## AlB7Sb8 (No. 44)
DFT-HSE06 results
mean separation ⟨d⟩ between boron and its 4 closest neighbors: 2.303 Å

## Co2Ca2BC (No. 74)
DFT-r2SCAN results
mean separation ⟨d⟩ between boron and its 4 closest neighbors: 1.984 Å